r²SCAN predicts that cubic BaF2 (space group Fm-3m) has a mean onsite force constant of the barium atoms of 115 N/m and a mean onsite force constant of the fluorine atoms of 56 N/m.
r²SCAN predicts that As6Ca10O24Se (space group P-3) has a 1D u_rms(Ca) at 0 K of 0.051 Å, a 1D u_rms(As) at 0 K of 0.036 Å, a 1D u_rms(O) at 0 K of 0.063 Å and a 1D u_rms(Se) at 0 K of 0.046 Å.
r2SCAN + SOC predicts that BeP2 (space group P21/c) has a ni(600 K) of 6.8e+14 per cm³ and a ni(900 K) of 6.9e+16 per cm³.
r²SCAN gives B3O9ScSr3 (space group R-3) a 1D u_rms(Sr) at 298 K of 0.084 Å, a 1D u_rms(Sc) at 298 K of 0.069 Å, a 1D u_rms(B) at 298 K of 0.077 Å and a 1D u_rms(O) at 298 K of 0.092 Å.
r2SCAN + SOC gives electrons in the conduction band of AgGaGeSe4 (space group I-4) a peak τ-scaled power factor σS²/τ at 300 K under the constraint abs(S) ≥ 100 μV K⁻¹ of 1.7 ×10¹⁰ W/(m K² s) and a peak τ-scaled power factor σS²/τ at 600 K under the constraint abs(S) ≥ 100 μV K⁻¹ of 18 ×10¹⁰ W/(m K² s).
r2SCAN + SOC gives Se5Sr6 (space group C2/m) (remark: The undoped crystal's own electrons and holes change the coefficient by 10 μV/K or more up to 10¹⁸ per cm³ at 300 K, up to 10²⁰ at 600 K and up to 10²⁰ at 900 K, and the second set's often at heavier doping and lower temperature too. Those values, of which some even have their sign reversed, hang on the gap, and on giving electrons and holes the same relaxation time. r2SCAN usually makes a gap too narrow. HSE06 gives these bands a gap of 0.71 eV) an intrinsic Seebeck coefficient at 300 K with DOS scattering of -743 uV/K, an intrinsic Seebeck coefficient at 600 K with DOS scattering of -390 uV/K and an intrinsic Seebeck coefficient at 900 K with DOS scattering of -272 uV/K.
r²SCAN gives Bi2CaO5 (space group Pbca) a static relative permittivity of 16.9.
r²SCAN predicts that FLiO4SiSr2 (space group P21/m) has a Li-projected mean phonon frequency of 393 cm-1, a Sr-projected mean phonon frequency of 133 cm-1, a Si-projected mean phonon frequency of 603 cm-1, an O-projected mean phonon frequency of 439 cm-1 and a F-projected mean phonon frequency of 242 cm-1.
r²SCAN predicts that La2Rh3Si5 (space group Ibam) (remark: without LO-TO splitting) has a maximum zone-center phonon frequency (no LO-TO splitting) of 369 cm-1.
r²SCAN gives ZrVO4F (space group C2/m) (at 300 K) a 50% thermal conductivity accumulation frequency at 100 nm grain size of 97 cm-1 and a 90% thermal conductivity accumulation frequency at 100 nm grain size of 373 cm-1.
r2SCAN+U+rVV10 gives Fe(NH3)2C2O4 (space group C2/c) a vibrational free energy at 50 K of 192 meV atom⁻¹, a vibrational free energy at 100 K of 190 meV atom⁻¹, a vibrational free energy at 200 K of 183 meV atom⁻¹, a vibrational free energy at 298 K of 171 meV atom⁻¹, a vibrational free energy at 600 K of 110 meV atom⁻¹ and a vibrational free energy at 1000 K of -11 meV atom⁻¹.
HSE gives HP-Bi2O3 (space group P31c) an ε∞ of 6.03, a real part of the refractive index of 2.46, a birefringence δ of 0.035, an electronic zero-frequency reflectivity R(0) of 0.178 and an optical polarizability of 12.0 Å³ per formula unit. As measured, Bi2O3 (monoclinic, P21/c) has a refractive index of 2.45 (at 589 nm, only one index listed).
r²SCAN predicts that Li2PtH6 (space group Fm-3m) has an energy above the convex hull of 0.0 meV atom⁻¹, a cohesive energy Ec of 2.96 eV atom⁻¹, a density ρ of 4.77 g cm⁻³ and an E_form (SOC) of -0.426 eV atom⁻¹.
HSE gives La2SiO5 (space group C2/c) an ε∞ of 3.29, a real part of the refractive index of 1.82, a birefringence δ of 0.046, an electronic zero-frequency reflectivity R(0) of 0.084 and an optical polarizability of 12.8 Å³ per formula unit. In experiments on La2SiO5 (P21/c), the refractive index is 1.875 (at 589 nm, greatest principal value).
r2SCAN + SOC gives electrons in the conduction band of Sr2P4O12·6H2O (space group P-1) a S at carrier concentration 1e+18 cm⁻³ and T = 600 K of -498 uV/K, a S at carrier concentration 1e+19 cm⁻³ and T = 600 K of -302 uV/K and a S at carrier concentration 1e+20 cm⁻³ and T = 600 K of -127 uV/K.
r2SCAN+U gives CrO3Tm (space group Pnma) (at T = 300 K) a 50% thermal conductivity accumulation frequency at 100 nm grain size of 78 cm-1 and a 90% thermal conductivity accumulation frequency at 100 nm grain size of 308 cm-1.